Simulation summary

| crystal | system | functional | remark | BDE(0 K) [eV] |
|---|---|---|---|---|
| gas-phase RhOBr2 fragmenting into RhOBr and atomic bromine | - | r²SCAN-D4//ωB97X-D3(BJ) | not checked against measurements | 2.79 |
| gas-phase SiH(NiPr2) fragmenting into Si(NiPr2) and atomic hydrogen | - | PBE0-D3(BJ)//ωB97X-D3(BJ) | not checked against measurements | 3.05 |
| reaction Ti(OH)(g) → Ti(g) + OH(g) | - | PBE0-D3(BJ)//ωB97X-D3(BJ) | not checked against measurements; a ground state's spin is unsure | 4.70 |
| the gas-phase dissociation Si(OMe)3(OEt) → Si(OMe)2(OEt) + OCH3 | - | PBE0-D3(BJ)//ωB97X-D3(BJ) | not checked against measurements | 5.02 |
| gas-phase dissociation SiH3CH2SiH2Me → SiH3CH2SiHCH3 + H | parent molecule: 1,3-disilabutane | r²SCAN-D4//ωB97X-D3(BJ) | not checked against measurements | 3.74 |
| gas-phase dissociation S2 → S + S | parent molecule: disulfur | CCSD(T)//ωB97X-D3(BJ) | not checked against measurements | 4.29 |
| gas-phase dissociation CoMe(CO)3 → CoMe(CO)2 + CO | - | ωB97M-V//ωB97X-D3(BJ) | not checked against measurements; the double hybrid and the other functionals disagree; a ground state's spin is unsure | 0.78 |
| gas-phase dissociation BCl(OEt) → B(OEt) + Cl | - | PBE0-D3(BJ)//ωB97X-D3(BJ) | not checked against measurements | 3.42 |
| gas-phase dissociation BMeEt → BMe + C2H5 | - | B2GP-PLYP-D3(BJ)//ωB97X-D3(BJ) | not checked against measurements | 3.09 |
| gas-phase dissociation Hf(OMe) → Hf + OCH3 | - | B2GP-PLYP-D3(BJ)//ωB97X-D3(BJ) | not checked against measurements; an atom's spin-orbit lowering may be too small | 5.30 |
| gas-phase SiFCl3 fragmenting into SiFCl2 and atomic chlorine | - | r²SCAN-D4//ωB97X-D3(BJ) | not checked against measurements | 4.68 |
| the gas-phase dissociation Zn(OSiH3) → Zn + SiH3O | - | PBE0-D3(BJ)//ωB97X-D3(BJ) | not checked against measurements | 2.00 |
| W(CO)(NH3) → W(CO) + NH3 (gas phase) | - | CCSD(T)//ωB97X-D3(BJ) | not checked against measurements; a ground state's spin is unsure | 1.44 |
| the gas-phase dissociation BF3(NH3) → BF3 + NH3 | - | CCSD(T)//ωB97X-D3(BJ) | not checked against measurements | 0.82 |
| gas-phase Zn(GeH3)Cl fragmenting into Zn(GeH3) and atomic chlorine | - | PBE0-D3(BJ)//ωB97X-D3(BJ) | not checked against measurements | 4.47 |
| reaction Ga(OH2)(g) → Ga(g) + H2O(g) | - | PBE0-D3(BJ)//ωB97X-D3(BJ) | not checked against measurements | 0.22 |